{"formula": "NiGa2O4", "sg": "Imma", "xc": "r2SCAN+U with independent particles and r2SCAN+U's gap, where absorption reaches 1 per μm", "remark": "1.40 eV above the gap", "photon energy at which the absorption coefficient reaches 1 μm⁻¹ [eV]": 3.44}
{"formula": "CuAlGeSe4", "sg": "I-4", "xc": "r2SCAN+rVV10 with independent particles and HSE06's gap, where absorption reaches 1 per μm", "remark": "by direct transitions alone, 0.14 eV above the indirect gap", "photon energy at which the absorption coefficient reaches 1 μm⁻¹ [eV]": 2.16}
{"formula": "BiMg2O2(AsO4)", "sg": "Cmcm", "xc": "r2SCAN with independent particles and HSE06's gap, where absorption reaches 1 per μm", "photon energy at which the absorption coefficient reaches 1 μm⁻¹ [eV]": 5.00}
{"formula": "tetragonal copper magnesium tin telluride (Cu2MgSnTe4)", "sg": "No. 121", "xc": "r2SCAN+rVV10 with independent particles and HSE06's gap, where absorption reaches 1 per μm", "photon energy at which the absorption coefficient reaches 1 μm⁻¹ [eV]": 0.96}
{"formula": "brownmillerite barium indium oxide", "case": "gap: G0W0, wavelength: 589, thickness: 500", "xc": "r2SCAN with independent particles and G0W0's gap, where absorption reaches 1 per μm", "remark": "0.80 eV above the gap", "photon energy at which the absorption coefficient reaches 1 μm⁻¹ [eV]": 3.37}
{"formula": "orthorhombic cesium magnesium telluride (Cs2Mg3Te4)", "sg": "No. 72", "xc": "r2SCAN+rVV10 with independent particles and HSE06's gap, where absorption reaches 1 per μm", "remark": "0.40 eV above the gap", "photon energy at which the absorption coefficient reaches 1 μm⁻¹ [eV]": 3.80}
{"formula": "monoclinic BiAlB2O6", "sg": "No. 5", "case": "gap: HSE06, wavelength: 589, thickness: 500", "xc": "r2SCAN with independent particles and HSE06's gap, where absorption reaches 1 per μm", "remark": "by direct transitions alone, 0.30 eV above the indirect gap", "photon energy at which the absorption coefficient reaches 1 μm⁻¹ [eV]": 5.94}
{"formula": "monoclinic InTeS", "sg": "No. 14", "xc": "r2SCAN+rVV10 with independent particles and HSE06's gap, where absorption reaches 1 per μm", "remark": "by direct transitions alone, 0.61 eV above the indirect gap", "photon energy at which the absorption coefficient reaches 1 μm⁻¹ [eV]": 1.09}
{"formula": "orthorhombic magnesium zinc telluride (Mg2ZnTe3)", "sg": "No. 36", "xc": "r2SCAN with independent particles and HSE06's gap, where absorption reaches 1 per μm", "photon energy at which the absorption coefficient reaches 1 μm⁻¹ [eV]": 2.98}
{"formula": "chalcopyrite lithium aluminum ditelluride", "xc": "r2SCAN with independent particles and HSE06's gap, where absorption reaches 1 per μm", "remark": "0.56 eV above the gap", "photon energy at which the absorption coefficient reaches 1 μm⁻¹ [eV]": 3.64}
{"formula": "K2GeTe4", "sg": "P21/c", "case": "gap: HSE06, wavelength: 589, thickness: 500", "xc": "r2SCAN with independent particles and HSE06's gap, where absorption reaches 1 per μm", "remark": "by direct transitions alone, 0.11 eV above the indirect gap", "photon energy at which the absorption coefficient reaches 1 μm⁻¹ [eV]": 2.03}
{"formula": "tetragonal potassium indium telluride (KInTe2)", "sg": "No. 140", "xc": "an independent-particle absorption spectrum (r2SCAN+rVV10, shifted to HSE06's gap)", "remark": "by direct transitions alone, 0.79 eV above the indirect gap", "photon energy at which the absorption coefficient reaches 1 μm⁻¹ [eV]": 2.51}
{"formula": "tetragonal Cd2Ge7O16", "sg": "No. 117", "case": "gap: HSE06, wavelength: 589, thickness: 500", "xc": "r2SCAN with independent particles and HSE06's gap, where absorption reaches 1 per μm", "remark": "by direct transitions alone, 0.12 eV above the indirect gap", "photon energy at which the absorption coefficient reaches 1 μm⁻¹ [eV]": 4.43}
{"formula": "tetragonal barium copper oxide (BaCu2O2)", "sg": "No. 141", "xc": "r2SCAN+rVV10 with independent particles and HSE06's gap, where absorption reaches 1 per μm", "photon energy at which the absorption coefficient reaches 1 μm⁻¹ [eV]": 2.76}
{"formula": "Magnéli phase trivanadium pentoxide", "sg": "No. 13", "xc": "r2SCAN+U with independent particles and r2SCAN+U's gap, where absorption reaches 1 per μm", "remark": "by direct transitions alone, 0.17 eV above the indirect gap", "photon energy at which the absorption coefficient reaches 1 μm⁻¹ [eV]": 0.73}
{"formula": "Ti3GeO8", "sg": "C222", "case": "gap: HSE06, wavelength: 589, thickness: 500", "xc": "r2SCAN with independent particles and HSE06's gap, where absorption reaches 1 per μm", "photon energy at which the absorption coefficient reaches 1 μm⁻¹ [eV]": 4.20}
{"formula": "calcium metagermanate wollastonite", "sg": "No. 2", "case": "gap: HSE06, wavelength: 589, thickness: 500", "xc": "r2SCAN with independent particles and HSE06's gap, where absorption reaches 1 per μm", "remark": "by direct transitions alone, 0.23 eV above the indirect gap", "photon energy at which the absorption coefficient reaches 1 μm⁻¹ [eV]": 5.72}
{"formula": "tetragonal barium dioxide", "sg": "No. 139", "case": "gap: own, wavelength: 589, thickness: 500", "xc": "r2SCAN with independent particles and r2SCANh's gap, where absorption reaches 1 per μm", "remark": "1.56 eV above the gap", "photon energy at which the absorption coefficient reaches 1 μm⁻¹ [eV]": 5.06}
{"formula": "LaMo2O6", "sg": "P21", "xc": "r2SCAN+U with independent particles and r2SCAN+U's gap, where absorption reaches 1 per μm", "remark": "by direct transitions alone, 0.05 eV above the indirect gap", "photon energy at which the absorption coefficient reaches 1 μm⁻¹ [eV]": 1.59}
{"formula": "CsRe3O6F10", "sg": "P-1", "xc": "r2SCAN with independent particles and HSE06's gap, where absorption reaches 1 per μm", "photon energy at which the absorption coefficient reaches 1 μm⁻¹ [eV]": 5.27}
{"formula": "Li7Cu2N3", "sg": "R-3m", "xc": "r2SCAN+rVV10 with independent particles and HSE06's gap, where absorption reaches 1 per μm", "remark": "by direct transitions alone, 0.68 eV above the indirect gap", "photon energy at which the absorption coefficient reaches 1 μm⁻¹ [eV]": 1.76}
{"formula": "monoclinic InSbSe", "sg": "No. 6", "xc": "r2SCAN+rVV10 with independent particles and HSE06's gap, where absorption reaches 1 per μm", "remark": "by direct transitions alone, 0.44 eV above the indirect gap", "photon energy at which the absorption coefficient reaches 1 μm⁻¹ [eV]": 1.80}
{"formula": "monoclinic yttrium iron chromium oxide (Y2FeCrO6)", "sg": "No. 14", "case": "gap: own, wavelength: 589, thickness: 500", "xc": "r2SCAN+U with independent particles and r2SCAN+U's gap, where absorption reaches 1 per μm", "remark": "by direct transitions alone, 0.19 eV above the indirect gap", "photon energy at which the absorption coefficient reaches 1 μm⁻¹ [eV]": 2.12}
{"formula": "orthorhombic ZnCu2GeSe2S2", "sg": "No. 31", "case": "gap: HSE06, wavelength: 589, thickness: 500", "xc": "r2SCAN with independent particles and HSE06's gap, where absorption reaches 1 per μm", "photon energy at which the absorption coefficient reaches 1 μm⁻¹ [eV]": 1.68}